Computed values

Ge3Si7 (Cm), gallium replacing silicon (site 2 of 7), 1/21 substitution by DFT (PBE) → lattice constant a 6.824 Å, lattice constant b 3.943 Å, lattice constant c 16.18 Å, mean distance from the doped site to its 4 nearest neighbours 2.444 Å, change in volume per atom 0.551 %
MnNa2Cl4(0 1 0) (Pbam), 17.6 Å slab by revPBE → calculated band gap 2.14 eV
LiPd2Mn(1 1 0) (Fm-3m), 4.3 Å slab by r2SCAN meta-GGA (remark: doubtful: it includes the strain energy of another functional's geometry) → surface energy 1.30 J/m2
GeSiC (P3m1), neutral carbon-on-germanium antisite (next to 4 C), 24-atom supercell by r2SCAN meta-GGA → density of states within about 0.4 eV of the Fermi level 0.199 states/eV per atom
ZrHfSr2O6 (P4/mmm) by DFT (PBEsol) → shear modulus (Hill average) 99.96 GPa, Young's modulus (Hill average) 250.9 GPa, elastic constant C11 297.1 GPa, elastic constant C12 138.7 GPa, elastic constant C13 75.89 GPa, elastic constant C33 359.4 GPa
MgZnO2 (C2/m) by rigid-ion Morse (force field) → volume 9.3 Å³/atom
MoTaHfSi6 (P2) by DFT (PBEsol) → density of states within about 0.4 eV of the Fermi level 0.278 states/eV per atom
Sn2GeSi (P3m1), neutral silicon monovacancy (next to 1 Ge and 3 Sn), 32-atom supercell by LAK → density of states within about 0.4 eV of the Fermi level 0.182 states/eV per atom
Al3AsSb2 (Cm), neutral Al vacancy (next to 1 As and 3 Sb), 30-atom cell by PBE0 → calculated gap between filled and empty levels 0.809 eV, net spin moment of the cell 1 μB, largest spin moment on one atom 0.225 μB
willemite-II trisilicon tetranitride, neutral silicon-on-nitrogen antisite, 28-atom supercell by DFT (PBEsol) → calculated widest gap near the Fermi level 1.790 eV, calculated gap between filled and empty levels 0.217 eV; vs experimental value: undoped Si3N4 (amorphous): band gap 5.0 eV (approximate value)
Ag3Sb (Pmm2), magnesium replacing silver (site 3 of 3), 8.33% Mg-doped by r2SCAN meta-GGA → lattice constant a 3.233 Å, lattice constant b 4.710 Å, lattice constant c 5.217 Å, mean distance from the doped site to its 12 nearest neighbours 3.029 Å, change in volume per atom 0.678 %
MgK2H2F2(0 0 1) (I4/mmm), 6.6 Å slab by HSE06@PBE → ionization energy 5.08 eV